Calculated properties

At the DFT-PBE level, PbSi2C3 in P3m1, #156 (remark: without LO-TO splitting) shows a top optical phonon of 862 cm⁻¹.
At the DFT-PBE level, Ru2ReSi in Fm-3m, #225 (remark: without LO-TO splitting) shows a top optical phonon of 216 cm⁻¹.
According to DFT (r2SCAN), a sheet of SnVS2Se2 (on the lattice of SnHfS2Se2) has a density of states within about 0.2 eV of the Fermi level of 0.328 states/eV per atom, a spin polarisation near the Fermi level of 69.88 % and a largest spin moment on one atom of 1.179 μB.
According to MACE-MPA-0 (machine-learned potential), MgCd3Zn4O8 in Pm (+2.25% uniaxial strain along [001]) has a volume of 14.1 Å³ per atom.